Computed values

C6H16MgO8 in P21/c was studied in r2SCAN+rVV10, where its out-of-plane hole effective mass (⊥ ab) equals 6.8 m0, its m_h* along b equals 21 m0 and its hole effective mass along the a axis equals 32 m0.